Simulation summary

- Si on Hf's site near the interface of monoclinic HfO2(001) on amorphous SiO2, 3.9 Å into the monoclinic HfO2 from interface 1, at a site bonded to 7 O: HSE (remark: one site in one model; this method missed its lab check) E(0/-2) − E_v, m-HfO2 4.92 eV, ε(0/-2) below the conduction band minimum of monoclinic HfO2 0.76 eV, (0/-2) charge transition level above the a-SiO2 VBM 5.48 eV, CTL (0/-2) depth below the a-SiO2 CBM 1.99 eV